Task: estimate the ωB97M-V with measured sublimation enthalpies and rev-vdW-DF2's formation energy of the solid result for the reaction RhH(PF3)4(g) + AlI3(g) + H2(g) → RhAl(s) + 4 PF3(g) + 3 HI(g) (remark: this method missed its lab check).
Answer: reaction enthalpy at 298 K 2.14 eV

Q: What does PBEsol on r²SCAN geometries give for a single In interstitial in low-density amorphous SiO₂ (Fermi level in the centre of the gap) (remark: not checked against measurements; the glass is a bond-switching model)?
A: The most stable charge state is 1 e.

Task: estimate the LAK on r²SCAN geometries result for a Zn atom (bonded to 4 O; to 5 O without the defect; 2.59 Å from the defect) at an O vacancy holding one H (charge +1; as H on metal; the missing O was bonded to 1 In and 3 Zn; nearest metals Zn at 1.8 Å, Zn at 2.0 Å, In at 2.2 Å, Zn at 2.6 Å and Ga at 3.3 Å) in InGaZnO₄ in the amorphous state (remark: such values missed their lab check; a learned potential made the glass; the sign means little, as η is near 1).
Answer: quadrupole coupling C_Q of ⁶⁷Zn -23.8 MHz

Q: What does r²SCAN-D4//ωB97X-D3(BJ) give for the polar dissociation of an isolated PtO(OH)₂ molecule to Pt(OH)₂⁺ and O⁻ by electron impact (remark: not checked against measurements; a ground state's spin is unsure)?
A: The thermochemical threshold energy at 0 K is 11.41 eV.

Q: What does r²SCAN+rVV10//rev-vdW-DF2 give for cleavage of fluorine from surface-bound SiFCH₃, with SiCH₃ and F both staying adsorbed, on NbSi₂(101̄2) terminated by silicon (remark: the same calculation in rev-vdW-DF2 missed its lab check; the surface itself rearranges)?
A: The activation barrier from the adsorbed reactant is 0.38 eV.

Q: What does HSE06 on r²SCAN+rVV10 geometries give for a free-standing wurtzite (P6_3mc) GaN(0001) slab with 2 cation layers (2 by 2 cell, the positive face taking up 3 F⁻ and the negative face the same number of H⁺ for every 35 Å²) (remark: not checked against measurements)?
A: The surface energy (mean of both faces, relative to the crystal and free HF at 0 K) is 0.1 J/m2 and the energy relative to the bulk wurtzite (P63mc) phase and free HF at 0 K is 79.4 meV per cation.

Q: What does HSE06 give for an O vacancy near the interface of amorphous HfO2 on amorphous InGaZnO4 (6.5 Å into the amorphous InGaZnO4 from interface 2, at a site bonded to 1 Ga + 1 In + 1 Zn, Fermi level at the VBM of amorphous InGaZnO4, against O2 molecules) (remark: one site in one model; not checked against measurements)?
A: The formation energy (charge +1) is 2.38 eV and the formation energy (charge 0) is 3.99 eV.

Task: estimate the optB88-vdW//rev-vdW-DF2 result for the reaction Rh(acac)(CO)* → Rh(CO)* + acac* on Si-terminated MnP-type RhSi(011) (axes b < a < c) (acac: acetylacetonate) (remark: this method puts whole depositions too far uphill).
Answer: reaction energy (each species adsorbed separately) 0.03 eV

Q: What does optB88-vdW//rev-vdW-DF2 give for cleavage of fluorine from surface-bound TiF₄, with TiF₃ and F both staying adsorbed, on Al₃Ti(110) terminated by aluminum (remark: the same calculation in rev-vdW-DF2 missed its lab check)?
A: The activation barrier from the adsorbed reactant is 1.03 eV and the energy of the transition state relative to the gas-phase reactant is -1.45 eV.

Q: What does HSE06-D3(BJ)//r²SCAN+rVV10 with a ωB97M-V cluster correction give for the reaction O-H* + NbCl5 → O-NbCl4* + HCl (first ligand exchange) on OH-terminated α-cristobalite SiO₂(101) with 4.9 OH nm⁻² as single silanols (simulation box cross-sectional area: 1.63 nm2) (remark: not checked against measurements)?
A: The adsorption energy before reaction (negative if bound) is -1.18 eV, the reaction energy (from the separated reactants to the separated products) is -0.76 eV, the reaction energy (from the separated reactants to the adsorbed products, before desorption) is -1.10 eV and the desorption energy of the gaseous product is 0.33 eV.

Task: estimate the a collision-limit estimate on CCSD(T)//PBE0-D3(BJ) result for the gas-phase reaction MoO2I2 → MoOI2 + O (remark: not checked against measurements).
Answer: log10 of an upper bound on the high-pressure rate constant in s⁻¹ (200 °C) -46.4, log10 of an upper bound on the high-pressure rate constant in s⁻¹ (300 °C) -35.2 and log10 of an upper bound on the high-pressure rate constant in s⁻¹ (400 °C) -27.3

Q: What does HSE06 give for tetragonal (P42/nmc) Hf0.5Zr0.5O2 with Ba on 3.12% of the cation sites and compensating vacancies on 1.56% of the O sites (stress-free, one quasi-random Zr16Hf15BaO63 cell) (remark: the same calculation in r2SCAN+rVV10 missed its lab check; the tetragonal cell is distorted, and is tetragonal only on average)?
A: The mean static permittivity (at fixed strain) is 31.3, the lowest principal static permittivity (at fixed strain) is 24.0, the middle principal static permittivity (at fixed strain) is 32.1 and the highest principal static permittivity (at fixed strain) is 37.8.